{"compound": "Si", "system": "Cu–Zn complex (Cu_i–Zn_Si), charge +1, spin 1, about C3v symmetry, nucleus: Si with 1 Zn at 2.27 Å and 3 Si at 2.33 Å, 4.11 Å from the atom with the most spin", "method": "PBEsol on HSE06 geometries", "remark": "the ground state is unsure; probably depends on the cell's size", "net spin on the atom (in its Voronoi cell) [electrons]": 0.018}